## SiC (Imm2), -4.5% biaxial strain in the (001) plane, other dimensions held
PET-OMat-S (machine-learned potential) results
energy relative to the unstrained cell: 65.39 meV/atom
mean in-plane stress, positive in tension: -22.75 GPa